Calculated properties

Crystal	Case	Theory	Remark	net Bader charge on the gas-derived atoms with the products adsorbed [e]
bare wurtzite ZnO(10-10)	reaction SiH2Cl2 → SiH2Cl* + Cl* (dissociative adsorption), lateral cell size 1.34 nm²	r²SCAN+rVV10	the path is probably at a poor site; charges from the smooth valence density	0.23